Simulation summary

formula & space group & case & method & remark & result \\
\hline
hexagonal La2PdAs2 & P6_3/mmc & neutral La_Pd, 30-atom cell & optB88-vdW & - & density of states within about 0.4 eV of the Fermi level 0.343 states/eV per atom \\
trigonal CaCuIn & P31m & neutral V_Cu (next to 3 Ca and 6 In), 27-atom cell & HSE06 & - & density of states within about 0.4 eV of the Fermi level 0.448 states/eV per atom \\
monoclinic Co2Ni2GeSi3 & Pm & Fe_Co (10-fold site), 1 in 8 & BEEF-vdW & - & density of states within about 0.4 eV of the Fermi level 0.371 states/eV per atom; spin polarisation near the Fermi level -4.76 %; net spin moment of the cell 0.920 μB; largest spin moment on one atom 0.669 μB \\
monoclinic TaMo3Ge7Si & Pm & Hf_Mo (next to 9 Ge), 1 in 6 & PBEsol & - & density of states within about 0.4 eV of the Fermi level 0.344 states/eV per atom \\
PdPtGe & P63mc & neutral Ge vacancy, 36-atom cell & r2SCAN & - & density of states within about 0.4 eV of the Fermi level 0.347 states/eV per atom \\
Co4PtNiAl2 & C2/m & neutral Co vacancy (next to 4 Al, 4 Co, 3 Ni and 1 Pt), 32-atom cell & HSE06 & doubtful: the cells may be in different spin or electronic states, so their differences needn't come from the stated change & density of states within about 0.4 eV of the Fermi level 0.281 states/eV per atom; spin polarisation near the Fermi level -5.70 %; net spin moment of the cell 30.53 μB; largest spin moment on one atom 2.094 μB \\
cubic La7Ac & Fm-3m & - & r2SCAN & - & density of states within about 0.4 eV of the Fermi level 1.572 states/eV per atom; shear modulus (Hill average) 11.64 GPa; Young's modulus (Hill average) 29.88 GPa; elastic constant C11 31.82 GPa; elastic constant C12 18.61 GPa; elastic constant C44 17.00 GPa \\
ZrTi3Zn8 & P3m1 & Cd substituting for Zn (site 1 of 4), 1 in 24 & HISS & - & density of states within about 0.4 eV of the Fermi level 0.312 states/eV per atom; spin polarisation near the Fermi level -6.70 %; net spin moment of the cell 18.12 μB; largest spin moment on one atom 1.625 μB \\
trigonal ScZrSnC & P-3m1 & neutral V_C (next to 6 Zr), 32-atom cell & HSE06 & - & density of states within about 0.4 eV of the Fermi level 0.378 states/eV per atom \\
NbPtS2Te2 & - & 2D sheet & WC & - & density of states within about 0.4 eV of the Fermi level 0.503 states/eV per atom \\
orthorhombic ZrTiAs2Te2 & Imm2 & neutral Zr_Ti, 30-atom cell & mTASK & - & density of states within about 0.4 eV of the Fermi level 0.176 states/eV per atom \\
orthorhombic Ba5SbP2 & Fmmm & neutral V_Sb, 32-atom cell & PBEsol & - & density of states within about 0.4 eV of the Fermi level 0.695 states/eV per atom \\
monoclinic LaY5As3P3 & Cm & - & r2SCAN & - & density of states within about 0.4 eV of the Fermi level 0.085 states/eV per atom; energy of mixing from LaY5As6 and LaY5P6 in the C2/m structure 4.637 meV/atom \\
CaAgZnSi2 & I-4m2 & neutral Ag vacancy, 25-atom cell & r2SCAN-L & - & density of states within about 0.4 eV of the Fermi level 0.236 states/eV per atom \\
cubic UNi4Zn & F-43m & Li_Zn, 1 in 4 & HSE06 & - & density of states within about 0.4 eV of the Fermi level 0.687 states/eV per atom \\
Nb2CN & P-6m2 & - & TM & - & density of states within about 0.4 eV of the Fermi level 0.395 states/eV per atom \\
hexagonal NiCo2Ge2 & P-6m2 & Au_Ni, 1 in 6 & r2SCAN & not the ground state & density of states within about 0.4 eV of the Fermi level 0.537 states/eV per atom; spin polarisation near the Fermi level -37.29 %; net spin moment of the cell 16.8 μB; largest spin moment on one atom 1.792 μB \\
hexagonal Co5Si3 & P6_3/mcm & neutral V_Si, 32-atom cell & PBEsol & - & density of states within about 0.4 eV of the Fermi level 0.966 states/eV per atom; spin polarisation near the Fermi level -48.92 %; net spin moment of the cell 14.1 μB; largest spin moment on one atom 1.171 μB \\
Cr7Ge & P4/mmm & middle pair & LDA & - & density of states within about 0.4 eV of the Fermi level 0.917 states/eV per atom; net spin moment of the cell 0.002 μB; largest spin moment on one atom 0.000 μB \\
tetragonal bismuth oxytelluride & I4/mmm & - & PBEsol & - & density of states within about 0.4 eV of the Fermi level 0.073 states/eV per atom \\
tetragonal ZrV4Ru5 & P4/mmm & neutral H_i, 40-atom cell & PBEsol & - & density of states within about 0.4 eV of the Fermi level 1.091 states/eV per atom \\
hexagonal BaCaGa2Si2 & P6_3/mmc & neutral Ga_Si, 36-atom cell & r2SCAN & - & density of states within about 0.4 eV of the Fermi level 0.356 states/eV per atom \\
tetragonal Ti8Ni2CuAg & I4/mmm & - & HSE06 & - & density of states within about 0.4 eV of the Fermi level 0.491 states/eV per atom; shear modulus (Hill average) 54.25 GPa; Young's modulus (Hill average) 143.9 GPa; highest zone-centre vibration of the computed cell 323.3 cm⁻¹; energy of mixing from Ti4NiCu and Ti4NiAg in the P4/mmm structure 9.845 meV/atom; Poisson's ratio (Hill average) 0.326 \\
triclinic Hf2Ta2C3 & P-1 & - & r2SCAN & - & density of states within about 0.4 eV of the Fermi level 0.265 states/eV per atom \\
tetragonal Ge2C & I-4m2 & N_C, 25% N & HSE06 & - & density of states within about 0.4 eV of the Fermi level 0.120 states/eV per atom \\
H-phase Ti2AlC & - & Ir_Al, 12.5% Ir & LDA & - & density of states within about 0.4 eV of the Fermi level 0.548 states/eV per atom \\
ZnC & P63/mmc & Ga substituting for Zn, 25% Ga & HISS & - & density of states within about 0.4 eV of the Fermi level 0.141 states/eV per atom \\
tetragonal CaCo2SiP & I4mm & - & PBEsol & - & density of states within about 0.4 eV of the Fermi level 0.623 states/eV per atom \\
monoclinic Sn2Si3 & Cm & - & r2SCAN & doubtful: the average over energy may be far from the value at the Fermi level itself, and can even change the other way & density of states within about 0.4 eV of the Fermi level 0.061 states/eV per atom \\
hexagonal Ta3Te4 & P6_3/m & - & PBEsol & - & density of states within about 0.4 eV of the Fermi level 0.387 states/eV per atom \\
cubic TaNb3Ru12 & Im-3m & - & WC & - & density of states within about 0.4 eV of the Fermi level 1.118 states/eV per atom \\
tetragonal Ti4Ru5Al & P4/mmm & - & r2SCAN & - & density of states within about 0.4 eV of the Fermi level 0.276 states/eV per atom \\